Computed values

formula	space group	case	theory	remark	result
AgPbTeF	P4/nmm	-	GGA-PBEsol	doubtful	harmonic mean of the directional hole effective masses 0.554 m_0
SiH3BrClF	Pnma	-	HISS	doubtful	harmonic mean of the directional hole effective masses 3.505 m_0
C4H12Pb	Pnma	-	LDA	doubtful	harmonic mean of the directional hole effective masses 4.508 m_0
Te2Se	P63mc	+1.5% uniaxial strain along [0001]	rev-vdW-DF2	-	harmonic mean of the directional hole effective masses 0.241 m_0; E_strained − E_unstrained 0.566 meV/atom; tension-positive uniaxial stress 0.429 GPa
CSe2	R-3c	-	r2SCAN+D3(BJ)	-	harmonic mean of the directional hole effective masses 1.589 m_0
K4Cd4As2BiSb	I4mm	-	r²SCAN	doubtful	harmonic mean of the directional hole effective masses 0.169 m_0
TiHf2SiO8	Cmm2	-1% biaxial strain in the (001) plane	GLLB-SC	-	harmonic mean of the directional hole effective masses 2.220 m_0
BaSrAg2Te2F2	P4mm	-	mTASK	-	harmonic mean of the directional hole effective masses 0.643 m_0